Calculated properties

crystalline germanium (Fd-3m) doped to 1.4×10²¹ cm⁻³ with substitutional oxygen (3.12 atomic percent), periodic array of neutral dopants, at the undoped r2SCAN lattice, site symmetry mm2; DFT (r2SCAN) (remark: not checked against measurements; the host is distorted throughout the cell; another form is close in energy, and other methods may prefer it); average O nearest-neighbor distance: 2.405 Å; minimum nearest-neighbor bond length d_min of O: 1.851 Å; longest bond length around O: 2.958 Å; displacement of the O atom from its ideal lattice site: 0.99 Å; avg. NN bond length of the replaced host atom (undoped): 2.458 Å; theoretical strain-only band gap change ΔEg on doping: 0.063 eV
gaseous HfCl(NH2), name: amidochlorohafnium; binary-encounter-Bethe (BEB) theory on G0W0 levels//ωB97X-D3(BJ) (remark: not checked against measurements; the spin-orbit correction may lower a closed shell slightly too much); total electron-impact ionization cross section at 8 eV: 0.404 Å²; total electron-impact ionization cross section at 10 eV: 1.25 Å²; total electron-impact ionization cross section at 12 eV: 2.12 Å²; total electron-impact ionization cross section at 15 eV: 4.06 Å²; total electron-impact ionization cross section at 20 eV: 6.79 Å²; total electron-impact ionization cross section at 30 eV: 9.92 Å²
amorphous In-Ga-Zn oxide (In:Ga:Zn = 5:1:3), Zn atom (bonded to 4 O; 2.57 Å from the defect) at an O vacancy holding two H (charge +2; as one H on metal and a hydroxyl; the missing O was bonded to 2 In, 1 Ga and 1 Zn; nearest metals In at 2.2 Å, Zn at 2.2 Å, In at 2.3 Å, Ga at 2.3 Å and In at 3.4 Å); LAK on r2SCAN geometries (remark: such values missed their lab check; a learned potential made the glass); ⁶⁷Zn quadrupole coupling C_Q (eQV_zz/h): -14.3 MHz
OH-terminated α-cristobalite SiO₂(101) bearing 4.9 single Si–OH groups per square nanometer, C atom (in C4H11GaN2; bonded to 3 H and N; one of 3 alike) of the adsorbed product of the step O-Ga(NMe2)2* + H → O-Ga(NMe2)(NMeCH2)* + H2 (earlier: Ga(NMe2)3 monomer binds at O-H and loses NMe2 as HNMe2), 0.61 nm⁻² coverage; r2SCAN on r2SCAN+rVV10 geometries (remark: the product may have lower forms); Q_Bader of C (ground state): 0.34 e; C Bader charge (core-hole state, incl. hole charge): -0.78 e; Bader electrons gained by the adsorbate upon core-hole creation (overestimates the charge transfer): 0.12; spread of the C 1s initial-state shifts across like atoms (highest minus lowest): 0.20 eV
Ge atom dissolved interstitially in amorphous Si₄O₅N₂, total charge 0, sample mean over the set of cells; DFT (r2SCAN) (remark: not checked against measurements; a learned potential made the glass); Em for migration 10 Å away from the lowest-energy site: 3.54 eV
net deposition reaction ZrBr₄ (g) + 4 SiH₂Cl₂ (g) -> ZrSi₂ (s) + 2 SiCl₂ (g) + 4 HBr (g) + 4 HCl (g); optB88-vdW//rev-vdW-DF2 (remark: this method missed its lab check, putting depositions too far uphill); ΔE_elec of reaction: 9.78 eV; Gibbs free energy of reaction at 200 °C and 1 bar partial pressure of each gas: 6.43 eV; Gibbs free energy of reaction at 300 °C and 1 bar partial pressure of each gas: 5.79 eV; Gibbs free energy of reaction at 400 °C and 1 bar partial pressure of each gas: 5.15 eV
hydroxylated bixbyite In₂O₃(111) surface with a bridging OH density of 3.4 nm⁻², reaction O-Sn(OMe)3* + H2O → O-Sn(OH)(OMe)2* + MeOH (co-reactant's ligand exchange; following O-H* + Sn(OMe)4 → O-Sn(OMe)3* + MeOH; the grafted Sn is bonded to two O of the surface), surface supercell of 1.78 nm²; rev-vdW-DF2//r2SCAN+rVV10 (remark: r2SCAN+rVV10 missed its lab check on barriers; the barrier may be largely the molecule's release from another site); activation barrier from the adsorbed state: 0.81 eV; saddle-point energy relative to the separated reactants: -0.34 eV; reverse barrier from the adsorbed products: 0.03 eV; overall activation energy, largest rise from any state to a later one, with desorption included: 1.25 eV
cubic TaC (space group Fm3̄m), cadmium hopping between interstitial positions; optB86b-vdW on r2SCAN geometries (remark: not checked against measurements); 3D migration barrier: 3.15 eV; transition-state solution energy of Cd, highest saddle, vs. elemental bulk Cd: 14.91 eV; energy of the true interstitial relative to the lowest-energy configuration, in which it occupies a host site: 1.50 eV; diffusion barrier between interstitial sites, excluding paths that rest on a host atom's site: 1.65 eV
reaction AlH(iPr-amd)* → AlH* + iPr-amd* on Al-terminated Ni2Al3(10-11), iPr-amd: N,N'-diisopropylacetamidinate; optB88-vdW//rev-vdW-DF2 (remark: this method puts whole depositions too far uphill); reaction energy with each species adsorbed separately: -0.05 eV
vacant O site near the boundary between HfO₂ and GaAs(110), 3.2 Å deep in a-HfO₂ from interface 1 (top (110) surface of GaAs), 4-fold Hf-coordinated site; TASK (remark: one site in one model; the same calculation in HSE06 missed its lab check); energy of the +1/0 transition level relative to the valence-band edge of GaAs: 0.53 eV
single Co adatom on the Co_0.75Ga_0.25 surface alloy on Co(0001) (alloyed in the top layer only); RPBE (remark: the same calculation in r2SCAN+rVV10 missed its lab check on metal adatoms; the added element's arrangement is assumed); adsorption energy referenced to the isolated gas-phase atom (negative if bound): -3.226 eV
zinc-blende GaAs (space group F-43m), Zn on Ga's site next to a vacancy of Ga, net spin 0 μB at charge -2 and 1 μB at charge -3; HISS (remark: the same atoms are lower as another defect; the spin is unsure; a lower electronic state was found; the pair isn't bound at some charges; such values missed their lab check); optical ionization energy (vertical) for electron detrapping from charge -3: 1.26 eV; classical (Franck-Condon) emission energy for radiative hole capture at charge -3: 0.45 eV
wurtzite GaN (space group P63mc), Cd on Ga's site next to interstitial Be, in its lowest form at each charge; DD-r2SCAN (remark: not checked against measurements); ΔV_rel (q = +1, EF = EV): 14.2 Å^3; relaxation volume (charge state +1, electron reservoir at the CBM): 20.2 Å^3; biaxial strain coefficient of the formation energy ((001) plane, tensile strain positive) in charge state +1, Fermi energy at the valence-band maximum: -263 meV/%; lowest slope of formation energy vs. tensile strain among defect orientations, uniaxial stress along [100], charge +1, Fermi level at the valence band maximum: -100 meV/%; formation energy change per unit tensile strain under [100] uniaxial stress, highest value over orientations, q = +1, EF at the valence band maximum: -65 meV/%
solid Rh(C9H15O2)3 (C9H15O2 has SMILES CCCCC(C(C)=O)=C(C)[O-]), molecular crystal, space group P-1, 2 formula units per primitive cell, hypothetical packing copied from the Co analogue; r2SCAN-D4//rev-vdW-DF2 (remark: the same calculation in rev-vdW-DF2 missed its lab check on differences between like compounds); E_sub (no ZPE or thermal corrections): 183.8 kJ mol⁻¹; heat of sublimation at 298 K (approximated as static energy − 2RT): 178.8 kJ mol⁻¹; change in D4 dispersion energy on sublimation (static, gas minus crystal): 123.5 kJ mol⁻¹
interstitial oxygen near the interfaces of SiO₂ with the two polar faces of Al₀.₂₅Ga₀.₇₅N, 2.4 Å into the Al0.25Ga0.75N from interface 2, the N face, (000-1), of Al0.25Ga0.75N against SiO2, bonded to 2 Al + 2 Ga at charge +2, bonded to 2 Al + 1 Ga at charge -2; hybrid DFT (HSE06) (remark: one site in one model; the defect moves or rebonds away from this site; its depth differs with its charge); M_tot (spin) for charge state +1: 1 μB; d(O–Al), shortest bond of the O atom, q = +1: 1.830 Å; q_IAO(O), charge state +1: -0.83 e; Hirshfeld spin population of the most spin-polarized atom, N, charge state +1: 0.57 μB
zinc-blende AlSb, gold substituting for aluminum; hybrid DFT (HSE06) (remark: may be too deep); full width at half maximum of the emission band at 300 K for electron capture at charge -1: 0.21 eV
interstitial O near the interface of SiO2 on the polar faces of 4H-SiC, 3.1 Å into the amorphous SiO2 from interface 1, the Si face, (0001), of 4H-SiC against SiO2, bonded to 1 O + 1 Si at charge 0, bonded to 2 Si at charge -2; hybrid DFT (HSE06) (remark: one site in one model; a metastable level; this method missed its lab check; includes rebonding); mass-weighted displacement ΔQ between charge states 0 and -1: 11.0 amu^½ Å
thermal ALD of Mo on Mo(111) from MoO2I2, then Si2H6, doses: 10 Pa for 2 s then 100 Pa for 10 s, with 5 s purges; a mean-field microkinetic model on optB88-vdW//rev-vdW-DF2 (worse than guessing on published processes) (remark: this model missed its lab check; a real surface may go on oxidising; no growth of Mo, with solid SiO2 favoured; that may be false, as this functional puts deposition too far uphill; the precursor alone deposits more if its residues can form a compound); net Mo atom uptake per ALD cycle at 300 °C: 0.00 atoms/nm²; net Mo atom uptake per ALD cycle at 400 °C: 0.00 atoms/nm²
cubic diamond (C), magnesium–oxygen defect pair (Mg(C)–O(C)), lowest-energy configuration for each charge state; DD-r2SCAN (remark: the spin is unsure); (0/-) charge transition level above the VBM: 2.31 eV; pressure coefficient of the (0/-1) charge transition level with respect to the valence band edge: 2 meV/GPa; rate of change with pressure of EC − ET for the (0/-1) level: 4 meV/GPa
isolated Co adatom on Cu(111) with 25% Bi in the top layer; DFT (PBEsol) (remark: not checked against measurements; the added element's arrangement is assumed); lowest hopping diffusion barrier: 0.516 eV; activation barrier for atomic exchange between the adatom and the surface layer: 0.792 eV
Si₄O₅N₂ layer on the (001) surface of silicon, N atom (bonded to 3 Si at 1.70 to 1.74 Å; 2.4 Å from the defect's centre; 2.1 Å into the amorphous Si4O5N2 from the interface) at a Si dangling bond (backed by two N and one O) with added Cl (charge 0; 2.3 Å into the amorphous Si4O5N2 from the interface) in a stack; HSE06 ΔSCF (remark: atoms' shifts narrowly missed their lab check; one small model of the interface); defect-induced shift in the N 1s binding energy of the same atom: 0.16 eV
a-HfO₂ (6.7 OH/nm²), N atom (in C6H19AlN3; bonded to H, 2 C and Al; donating an H bond to O) of reacted Al(NMe2)3 (turned into C6H19AlN3 (with H from the slab, on Hf and O)), 0.84 nm⁻² coverage; r2SCAN ΔSCF on r2SCAN+rVV10 geometries (remark: not checked against measurements; one small patch, and a learned potential made the glass; other products may be lower); N 1s binding energy shift relative to N bonded to 2 C and Al in gas-phase Al(NMe2)3: 1.86 eV; initial-state part of the N 1s shift (relative to N bonded to 2 C and Al in gaseous Al(NMe2)3): 2.51 eV; final-state (screening) part of the N 1s shift (relative to N bonded to 2 C and Al in gaseous Al(NMe2)3): -0.65 eV
α-phase AlF₃(112̄0), reaction Al(C2H5)3* → Al vacancy + Al(C2H5)3(g) at a top Al atom (originally bonded to 5 F), cell area 1.39 nm²; HSE06-D3(BJ)//r2SCAN+rVV10 (remark: not checked against measurements; a state may be metastable); energy cost of releasing the etch product from the surface into the gas phase: 2.18 eV
bare anatase TiO2(101), Cl atom (bonded to Hf, and to Ti of the surface; one of 3 alike) of intact adsorbed HfCl4, coverage 0.86 per nm²; PBEsol ΔSCF on r2SCAN+rVV10 geometries (remark: its lab check passed, but had no case like this); EB(Cl 2p3/2) (adsorbate-free surface E_vac = 0, calibrated to one experimental line): 203.86 eV
diamond cubic Si (space group Fd-3m), Bi on Si's site next to S on Si's site, charge 0, spin 1/2, about Cs symmetry, nucleus: Si with 4 Si at 2.34 to 2.36 Å, 5.82 Å from the atom with the most spin, mean of 2 alike; hybrid DFT (HSE06) (remark: probably depends on the cell's size); ∫(ρ↑ − ρ↓) dV over the atom's Voronoi cell: 0.005 electrons; local s-channel spin population (PAW-sphere projection): 0.002 electrons; p-orbital spin population in the atom's PAW sphere: 0.001 electrons
amorphous LaAlO3, reaction Al-O + H2O → Al-OH + H-O of one molecule with one Al-O bond, at one 1.71 Å bond picked for a low transition state, with the attacked Al bonded to 4 O, and the leaving O to 1 Al and 2 La at angles of 128° and 130° to the bond; r2SCAN+rVV10 (remark: this method missed its lab check on reaction energies; a learned potential made the glass; other bonds change too; the search is unsure in glasses with a metal; the attacked bond doesn't fully break; includes a lasting rearrangement of the glass); product-state energy with the free molecule plus empty glass as the zero of energy (negative = more stable): -0.80 eV
cubic OsAl (space group Pm3̄m), freestanding 4.03-nm-thick (110)-oriented thin film, conduction along [11̄0] at 300 K, 19 atomic planes thick; PBEsol on rescaled r2SCAN geometries (remark: not checked against measurements); ballistic conductance per unit width: 47.9 G₀/nm; ballistic conductance per unit cross-sectional area: 0.923 ×10¹⁵ S/m²; (G_bal/A)/(G_bal/A)_bulk: 0.673; CRTA conductivity divided by the bulk value at identical τ: 0.532
A-type La₂O₃, gold substituting for lanthanum; DFT (r2SCAN) (remark: the spin is unsure); on-site magnetic moment of Au in the +3 charge state, integrated over the PAW sphere: 0.03 μB
α-Al₂O₃ (space group R3̄c), gallium–vacancy defect pair (Ga(Al)–v(O)), μ_tot(q = -1) = 1 μB, μ_tot(q = -2) = 0 μB; DFT (r2SCAN) (remark: this method missed its lab check); (-/2-) charge transition level above the VBM: 6.60 eV; (-/2-) charge transition level below the CBM: 0.55 eV
La:ZrO₂ in the antipolar Pbca phase, 12.5 cation% La, with compensating V_O on 3.12% of O sites, coherent with the (111) plane of the polar phase at 0% biaxial strain, in its own most stable orientation, one SQS supercell (Zr₂₈La₄O₆₂); DFT (r2SCAN) (remark: not checked against measurements); pseudocubic short-axis length: 5.153 Å; median of the three pseudocubic lattice parameters: 5.194 Å; longest pseudocubic lattice parameter: 5.278 Å
t-Hf₀.₂₅Zr₀.₇₅O₂:Mg (P42/nmc) with 3.12% Mg on the cation sublattice and 1.56% charge-compensating V_O on the O sublattice, zero external stress, random alloy modelled by one Zr₂₄Hf₇MgO₆₃ SQS; hybrid DFT (HSE06) (remark: the same calculation in r2SCAN+rVV10 missed its lab check); ⟨ε^S⟩, static relative permittivity: 56.7; minimum principal value of the static relative permittivity tensor at fixed strain: 19.1; intermediate principal value of the clamped static dielectric tensor: 74.1; largest principal static dielectric constant at fixed strain: 76.7
the reaction SiCl4* → SiCl3* + Cl* on Si-terminated MnP-type RhSi(011) (axes b < a < c) precovered with 3.8 CH2CHCH2 per nm², 1.58 nm² cell; harmonic transition-state theory on RPBE//rev-vdW-DF2 (remark: the layer rearranges into a lower form than its reference; counts from the reactant's rearranged layer; the top may be too high, as its layer is in a higher form than the reactant's; the barrier may be too low, as DFT didn't follow the whole path; may be too fast, as any rise to the separated fragments isn't counted; the reactant is unbound in this method, so this means little); log10 of the forward rate constant in s⁻¹ at 200 °C: -16.5; log10 of the forward rate constant in s⁻¹ at 300 °C: -11.2; log10 of the forward rate constant in s⁻¹ at 400 °C: -7.5